Calculated properties

At the HSE06 hybrid DFT level, Y2Mn2O3Se2 in I4/mmm shows an average altermagnetic spin splitting (HSE06) of 0.655 eV. According to HSE06 hybrid DFT, CuHgO2 in I41/a has an average altermagnetic spin splitting (HSE06) of 0.084 eV. At the HSE06 hybrid DFT level, Ba3Gd4O9 in R32, #155 shows an average altermagnetic spin splitting (HSE06) of 0.014 eV. At the HSE06 hybrid DFT level, SrCu2(BO3)2 (SCBO) in I-42m, #121 shows an average altermagnetic spin splitting (HSE06) of 0.048 eV. According to a test of r2SCAN+U's magnetic order (no splitting calculated), NiMoO4 (nickel molybdate) in I4_1md, #109 (remark: not an altermagnet) has an average altermagnetic spin splitting (HSE06) of 0.000 eV. According to a study of an altermagnet's splitting in HSE06 (with r2SCAN+rVV10's k-mesh correction), Mn5TeCl9 in P21212 (remark: from a coarse k-mesh) has an average altermagnetic spin splitting (HSE06) of 0.108 eV. At the HSE06 hybrid DFT level, Mn3VTe4 in P6_3/mmc, #194 shows an average altermagnetic spin splitting (HSE06) of 0.055 eV. At the HSE06 hybrid DFT level, ZnFeVO5 in C2/c, #15 shows an average altermagnetic spin splitting (HSE06) of 0.066 eV. According to HSE06 hybrid DFT, SrFeO(BO3) in Pnma, #62 has an average altermagnetic spin splitting (HSE06) of 0.027 eV. At the a test of r2SCAN+U's magnetic order (no splitting calculated) level, SrTi11O20 in P-1, #2 (remark: not an altermagnet) shows an average altermagnetic spin splitting (HSE06) of 0.000 eV. At the HSE06 hybrid DFT level, AlV2O4 in I4_1md, #109 shows an average altermagnetic spin splitting (HSE06) of 0.114 eV. At the HSE06 hybrid DFT level, Ni6FeO7 in C2, #5 shows an average altermagnetic spin splitting (HSE06) of 0.518 eV.